At the HSE06 ΔSCF on r2SCAN+rVV10 geometries level, a surface Hf atom (bonded to 6 O, and to O of the adsorbate; 1.6 Å below the adsorbate-free surface's top heavy atom; one of 2 alike) beside intact adsorbed Si(OEt)4 on surface-hydroxylated m-HfO2(-111) (2.3 OH_t and 2.3 OH_br per nm²) (coverage 0.76 per nm²) (remark: its lab check passed, but had no case like this; less sure for a transition metal in a compound) shows a XPS chemical shift of Hf 4f7/2 from the substrate component of 0.01 eV.